Task: estimate the HSE12s result for an ultrathin sheet of ordered InTe0.5Se0.5 in #164 (number of layers: 1).
Answer: calculated E_g^dir 1.926 eV

Task: estimate the r²SCAN+SOC result for a Pt-for-Au substitution in Pd5Au2Cu in #139 (25% Pt-doped) (remark: doubtful: the k-mesh, or the interpolation on it, may be too coarse).
Answer: density of electronic states g(E) within roughly 0.4 eV on either side of the Fermi level 1.004 states/eV per atom

Q: What does r²SCAN give for B2 PtAl in #221?
A: The volume per atom is 14.4 Å³ per atom.

Task: estimate the TM result for a neutral vacant O site (site 1 of 2) in Li2TaO3 in #12 (vs. pure elements, 36 atoms/cell) (remark: doubtful: it includes the strain energy of another functional's geometry).
Answer: energy of formation 6.14 eV

Q: What does r²SCAN give for LaSe2 in P21/c?
A: The E_form is -2.03 eV/atom.

Task: estimate the PBEsol result for the (11-20) surface plane of CaHgO2 in #194 (8.9 Å thick layer).
Answer: calculated E_g^dir 2.157 eV

Q: What does PET-OMat-S (machine-learned potential) give for Pd substituting for Co in Ta2Co in I4/mcm (1 in 8)?
A: The substitutional energy is 0.43 eV.

Task: estimate the r²SCAN result for In4Bi2SeS in F222.
Answer: volume per atom 27.3 Å³ per atom

Q: What does PET-OMat-S (machine-learned potential) give for the (110) surface plane of ordered LaIn0.5Ga0.5 in #225 (8.1 Å thick layer)?
A: The specific surface energy is 0.73 J/m².

Task: estimate the PBEsol result for Rb2CuAuO4 in #38 (remark: doubtful: it relaxed to a cell whose proportions differ from the given one's by over 8%).
Answer: mixing energy relative to RbCuO2 and RbAuO2 in the Cmcm structure 10.19 meV per atom

Q: What does PBEsol give for a Ge-for-Sn substitution in La3RhAl3Sn2 in #157 (on 1 of 6 sublattice sites)?
A: The substitutional energy is -0.20 eV.

Q: What does BEEF-vdW give for the (110) surface plane of Sr3NiAu in #12 (12.0 Å thick layer)?
A: The workfunction is 2.78 eV.